DFT results

Sr2HfSnO6 in P4/mbm by r²SCAN+rVV10 (remark: doubtful: it includes the strain energy of another functional's geometry) -> energy per atom referenced to the I4/m atomic arrangement 7.540 meV/atom